| Crystal | System | Functional | Remark | ¹¹⁵In quadrupolar coupling constant C_Q [MHz] | ηQ |
|---|---|---|---|---|---|
| glassy InGaZnO4 | In atom (bonded to 5 O; 3.13 Å from the defect) at interstitial H (charge -1; as H on metal; nearest metals Ga at 1.8 Å, In at 1.9 Å, Ga at 2.7 Å, Zn at 3.0 Å and In at 3.1 Å) | r²SCAN | such values missed their lab check, which had only other elements; a learned potential made the glass; usually not the lowest form at this charge | -187 | 0.31 |